Crystal	Space group	Theory	Remark	Excess enthalpy over a mechanical mixture of Cmcm AgNCO and Cmcm CuNCO [meV/atom]
CuAgN2C2O2	P-1	HSE06+D3(BJ)	doubtful: it includes the strain energy of another functional's geometry	-7.246